Compound; System; Theory; Remark; Electronic energy change of the reaction, ΔE [eV]; Reaction free energy at 200 °C with each gas at 1 bar [eV]; Reaction free energy at 300 °C with each gas at 1 bar [eV]; Reaction free energy at 400 °C with each gas at 1 bar [eV]
the reaction 8 Ti(CH3)Cl3(g) + 2 SiH4(g) → TiSi2(s) + 3 TiCl4(g) + 4 TiCl3(g) + 8 CH4(g); -; optB88-vdW//rev-vdW-DF2; this method missed its lab check, putting depositions too far uphill; -3.17; -5.02; -5.52; -6.00
reaction 2 Ni(iPr-dad)2(g) + 5 Al(CH3)2Cl(g) → Ni2Al3(s) + 3/2 AlCl3(g) + 1/2 AlCl(g) + 17 C2H2(g) + 8 HCN(g) + 26 H2(g); iPr-dad: 1,4-diisopropyl-1,4-diazabutadiene; rev-vdW-DF2; this method missed its lab check, putting depositions too far uphill; 62.59; 24.84; 18.48; 12.04
the reaction W((CH3)3CN)2(N(CH3)2)2(g) → W(s) + 2 CH3C(CH2)CH3(g) + 2 CH3NCH2(g) + 2 H2(g) + N2(g); -; rev-vdW-DF2; this method missed its lab check, putting depositions too far uphill; 4.38; -0.66; -1.54; -2.44
reaction Rh(EtCp)(cod)(g) + 30 HCOOH(g) → Rh(s) + 45 CO(g) + 51/2 H2(g) + 15 H2O(g); cod: 1,5-cyclooctadiene; RPBE//rev-vdW-DF2; this method missed its lab check, putting depositions too far uphill; 40.89; -3.98; -11.71; -19.46
reaction Mo(N(CH3)2)4(g) + 24/13 SiH4(g) → Mo(s) + 24/13 SiH3N(CH3)2(g) + 24/13 HN(CH3)2(g) + 4/13 C2H6(g) + 2/13 N2(g); -; optB88-vdW//rev-vdW-DF2; this method missed its lab check, putting depositions too far uphill; -1.99; -2.92; -3.15; -3.38
reaction Mo(C6H6)2(g) + 3 SiH2Cl2(g) → MoSi2(s) + 2 C6H6(g) + SiCl2(g) + H2(g) + 4 HCl(g); -; rev-vdW-DF2; this method missed its lab check, putting depositions too far uphill; 1.29; -1.34; -1.85; -2.37
reaction Ni(Me-amd)2(g) + 15/2 O2(g) → Ni(s) + 4 CO2(g) + 4 HCN(g) + 7 H2O(g); Me-amd: N,N'-dimethylacetamidinate; r2SCAN+rVV10//rev-vdW-DF2; this method missed its lab check, putting depositions too far uphill; -25.31; -30.06; -30.99; -31.92